Computed values

Within LDA (VWN)+SOC, TiPt6Pd [P4/mmm] (+2% biaxial strain in the (001) plane) is found to have an electronic density of states near the Fermi level (within about 0.2 eV) of 1.001 states/eV per atom.
Within LDA, LaTiPd2 [P4/mmm] (on the lattice of LaScPd2) is found to have an electronic density of states near the Fermi level (within about 0.2 eV) of 1.236 states/eV per atom.
Within HSE06, HfNi4Cu [F-43m] is found to have an electronic density of states near the Fermi level (within about 0.2 eV) of 0.382 states/eV per atom.
Ta2NbAu [P4/mmm] was studied in HSE06, where its electronic density of states near the Fermi level (within about 0.2 eV) equals 0.685 states/eV per atom, its mean Fermi velocity ⟨vF⟩ equals 4.535 10⁵ m/s, its G_Hill equals 61.89 GPa, its Young's modulus (Voigt–Reuss–Hill average) equals 168.4 GPa, its C11 equals 282.2 GPa and its C12 equals 181.2 GPa.